DFT results

V2N [P-31m], Y on V's site, rich limits set by the pure elements or spontaneous vacancies, ignoring other compounds | RPBE on r2SCAN geometries (remark: not checked against measurements) | heat of solution of bulk yttrium at the V-rich limit 2.15 eV | heat of solution of bulk yttrium at the N-rich limit 0.87 eV
Nb [Im-3m], interstitial Mn | r2SCAN (remark: not checked against measurements) | E_sol(Mn) vs. bulk Mn 2.71 eV
IrSi (iridium monosilicide) [Pnma], Ca_{Si} center | RPBE on r2SCAN geometries (remark: not checked against measurements; may not be converged with the cell's size) | heat of solution of calcium (references: bulk Ca and bulk Si) 2.75 eV
NbSi2 (niobium disilicide) [P6_222], Cd_{Nb} center, rich limits set by the pure elements or spontaneous vacancies, ignoring other compounds | r2SCAN (remark: not checked against measurements) | heat of solution of bulk cadmium at the Nb-rich limit 4.62 eV | heat of solution of bulk cadmium at the Si-rich limit 3.02 eV
WC (tungsten carbide) [P-6m2], B_{i} center, most stable site, B next to 3 C, B taken from α-rhombohedral B | r2SCAN (remark: not checked against measurements) | solution energy E_sol excluding zero-point energy 0.83 eV
RhAl (rhodium aluminide) [Pm-3m], Na_{Rh} center | optB86b-vdW on r2SCAN geometries (remark: not checked against measurements) | heat of solution of sodium (references: bulk Na and bulk Rh) 3.64 eV
extra Rh atom in organosilicate glass (SiCOH) with CH2 as a quarter of its bridges, charge +1, Fermi level at mid-gap, mean over cells' lowest sites | PBEsol on r2SCAN geometries (remark: not checked against measurements; the glass is a bond-switching model; this method may prefer other sites) | solution energy with bulk rhodium as the reference state 4.79 eV | incorporation energy relative to an isolated Rh atom -1.89 eV
TaN (tantalum mononitride) [P-6m2], Na_{Ta} center | r2SCAN (remark: not checked against measurements; a structure wasn't relaxed in its final electronic state) | heat of solution of sodium (references: bulk Na and bulk Ta) 3.68 eV
TiSi2 [Cmcm], In on Ti's site, rich limits set by the pure elements or spontaneous vacancies, ignoring other compounds | optB86b-vdW on r2SCAN geometries (remark: not checked against measurements) | heat of solution of bulk indium at the Ti-rich limit 5.64 eV | heat of solution of bulk indium at the Si-rich limit 3.95 eV
an extra Zn atom in amorphous Ta75Si25, relaxed from the largest voids, mean over sites | PBEsol on r2SCAN geometries (remark: not checked against measurements; a learned potential made the glass) | solution energy with bulk zinc as the reference state 1.13 eV
an extra Al atom in amorphous Ti47N33O20, relaxed from the largest voids, mean over sites | r2SCAN (remark: not checked against measurements; a learned potential made the glass) | solution energy with bulk aluminum as the reference state 0.08 eV
GeS2 with an amorphous structure, one Kr atom, at one cell's lowest site, centred 3.19 Å from the nearest atom of the undisturbed glass, closest contact Kr to Ge 3.41 Å | rev-vdW-DF2 on r2SCAN+rVV10 geometries (remark: not checked against measurements; a learned potential made the glass) | E(host + dissolved gas) − E(host) − E(free gas) -0.15 eV
TiSi [Pnma], Sn on Si's site | r2SCAN (remark: not checked against measurements) | heat of solution of tin (references: bulk Sn and bulk Si) 1.93 eV
CuAl2 [I4/mcm], Nb on Cu's site | RPBE on r2SCAN geometries (remark: not checked against measurements) | heat of solution of niobium (references: bulk Nb and bulk Cu) 1.57 eV
RuO2 (ruthenium oxide) [P4_2/mnm], Cl at a vacancy trap on the O sublattice, Cl next to 3 Ru and 5 O, including the vacancy's formation, Cl taken from HCl with release of H2, removed O referred to the pure element | RPBE on rescaled r2SCAN geometries (remark: not checked against measurements; run without spin, though r2SCAN would give the crystal moments) | solution energy E_sol excluding zero-point energy 3.56 eV | ΔE_sol (with r2SCAN ZPE correction) 3.58 eV
Nb2N (diniobium nitride) [P-31m], Ge_{i} center | PBEsol on r2SCAN geometries (remark: not checked against measurements; a lower, disordered structure isn't counted; it pushes an atom of N off its site) | E_sol(Ge) vs. bulk Ge 4.12 eV
Mo2C (dimolybdenum carbide) [Pbcn], B at a vacancy trap on the C sublattice, B next to 6 Mo, including the vacancy's formation, B taken from α-rhombohedral B, removed C referred to the pure element | r2SCAN (remark: not checked against measurements) | solution energy E_sol excluding zero-point energy -0.04 eV
RhSi (rhodium silicide) [Pnma], Ga_{Si} center, rich limits set by the pure elements or spontaneous vacancies, ignoring other compounds | optB86b-vdW on r2SCAN geometries (remark: not checked against measurements) | heat of solution of bulk gallium at the Rh-rich limit -0.95 eV | heat of solution of bulk gallium at the Si-rich limit 0.62 eV
V2AlC (vanadium aluminum carbide) [P6_3/mmc], Cl_{i} center, most stable site, Cl next to 3 Al and 2 V, Cl taken from Cl2 gas | RPBE on rescaled r2SCAN geometries (remark: not checked against measurements) | solution energy E_sol excluding zero-point energy 3.43 eV | ΔE_sol (with r2SCAN ZPE correction) 3.47 eV
an extra Ir atom in amorphous silicon oxycarbide with 9% C and no H, charge 0, mean over cells' lowest sites | HSE06 on r2SCAN geometries (remark: not checked against measurements; the glass is a bond-switching model; the glass settled further in some cells) | incorporation energy relative to an isolated Ir atom -2.85 eV
interstitially incorporated Ti in amorphous Ru50Zr50, relaxed from the largest voids, mean over sites | RPBE on r2SCAN geometries (remark: not checked against measurements; a learned potential made the glass) | solution energy with bulk titanium as the reference state -0.09 eV
VN (vanadium mononitride) [P-6m2], Li_{V} center, rich limits set by the pure elements or spontaneous vacancies, ignoring other compounds | RPBE on r2SCAN geometries (remark: not checked against measurements) | heat of solution of bulk lithium at the V-rich limit 2.66 eV | heat of solution of bulk lithium at the N-rich limit 0.71 eV
Ni3Si (trinickel silicide) [Pm-3m], Li_{Si} center, rich limits set by the pure elements or spontaneous vacancies, ignoring other compounds | optB86b-vdW on r2SCAN geometries (remark: not checked against measurements) | heat of solution of bulk lithium at the Ni-rich limit 0.15 eV | heat of solution of bulk lithium at the Si-rich limit 1.95 eV
NbC [Fm-3m], interstitial V | r2SCAN (remark: not checked against measurements) | E_sol(V) vs. bulk V 6.16 eV
Ti2AlC [P6_3/mmc], Zn_{i} center | RPBE on r2SCAN geometries (remark: not checked against measurements) | E_sol(Zn) vs. bulk Zn 0.60 eV
RuTi [Pm-3m], Ga_{Ti} center | PBEsol on r2SCAN geometries (remark: not checked against measurements) | heat of solution of gallium (references: bulk Ga and bulk Ti) 0.15 eV
IrO2 [P42/mnm], interstitial Os | optB86b-vdW on r2SCAN geometries (remark: not checked against measurements; it pushes an atom of Ir off its site) | E_sol(Os) vs. bulk Os 5.59 eV
NbAl3 (niobium trialuminide) [I4/mmm], Re_{Al} center, the lowest of the inequivalent sites, rich limits set by the pure elements or spontaneous vacancies, ignoring other compounds | PBEsol on r2SCAN geometries (remark: not checked against measurements) | heat of solution of bulk rhenium at the Nb-rich limit 1.56 eV | heat of solution of bulk rhenium at the Al-rich limit 2.13 eV
single Y impurity in organosilicate low-k glass (SiCOH) with one methyl group for each three Si, charge +1, Fermi level at mid-gap, mean over cells' lowest sites | PBEsol on r2SCAN geometries (remark: not checked against measurements; the glass is a bond-switching model) | solution energy with bulk yttrium as the reference state -0.85 eV | incorporation energy relative to an isolated Y atom -5.46 eV
Pd2Si [P-62m], Y on Pd's site, the lowest of the inequivalent sites, rich limits set by the pure elements or spontaneous vacancies, ignoring other compounds | optB86b-vdW on r2SCAN geometries (remark: not checked against measurements) | heat of solution of bulk yttrium at the Pd-rich limit -0.64 eV | heat of solution of bulk yttrium at the Si-rich limit -1.65 eV
Ta2AlC [P6_3/mmc], Rh_{Ta} center | PBEsol on r2SCAN geometries (remark: not checked against measurements) | heat of solution of rhodium (references: bulk Rh and bulk Ta) 1.66 eV
NiSi (nickel monosilicide) [Pnma], Os_{Ni} center | optB86b-vdW on r2SCAN geometries (remark: not checked against measurements) | heat of solution of osmium (references: bulk Os and bulk Ni) 0.47 eV